| Crystal | Space group | Method | Result |
|---|---|---|---|
| monoclinic Bi2MnCl8 | C2/m | r2SCAN+U+rVV10 | EFG V_zz (Bi) 11.6 ×10²¹ V/m²; bismuth electric field gradient (EFG) asymmetry parameter 0.62; absolute value of eQV_zz/h at the bismuth nucleus 119 MHz; highest NQR transition frequency for Bi 19.2 MHz; EFG V_zz (Mn) 2.03 ×10²¹ V/m²; manganese electric field gradient (EFG) asymmetry parameter 0.21 |
| hexagonal Cs3OsN3 | P63/m | r2SCAN+rVV10 | EFG V_zz (Cs) 13.2 ×10²¹ V/m²; cesium electric field gradient (EFG) asymmetry parameter 0.48; absolute value of eQV_zz/h at the cesium nucleus 1.10 MHz; highest NQR transition frequency for Cs 0.229 MHz; EFG V_zz (N) 8.69 ×10²¹ V/m²; nitrogen electric field gradient (EFG) asymmetry parameter 0.01 |
| Zr12In3Sb | Pmmm | r²SCAN | EFG V_zz (Sb) 0.86 ×10²¹ V/m²; antimony electric field gradient (EFG) asymmetry parameter 0.45; absolute value of eQV_zz/h at the antimony nucleus 11.3 MHz; highest NQR transition frequency for Sb 3.26 MHz |
| rhombohedral Na3Y3PuSe8 | R-3m | r2SCAN+rVV10 | EFG V_zz (Na) -0.088 ×10²¹ V/m²; sodium electric field gradient (EFG) asymmetry parameter 0.23; absolute value of eQV_zz/h at the sodium nucleus 0.222 MHz; highest NQR transition frequency for Na 0.112 MHz; EFG V_zz (Y) 1.16 ×10²¹ V/m²; yttrium electric field gradient (EFG) asymmetry parameter 0.52 |